crystal	case	functional	remark	binding energy (positive if bound) relative to interstitial H 4.8 Å into the Al0.25Ga0.75N (Fermi level at the VBM of Al0.25Ga0.75N) [eV]	binding energy (positive if bound) relative to interstitial H 4.8 Å into the Al0.25Ga0.75N (Fermi level at mid-gap of Al0.25Ga0.75N) [eV]	binding energy (positive if bound) relative to interstitial H 4.8 Å into the Al0.25Ga0.75N (Fermi level at the CBM of Al0.25Ga0.75N) [eV]
N dangling bond (backed by two Al and one Ga) with added H near the interface of SiO2 on the polar faces of Al0.25Ga0.75N	1.0 Å from the SiO2/N-face Al0.25Ga0.75N(000-1) interface (interface 2), on the Al0.25Ga0.75N side	DFT-r2SCAN	one site in one model; a lower structure may be missing; not checked against measurements	1.96	3.23	2.13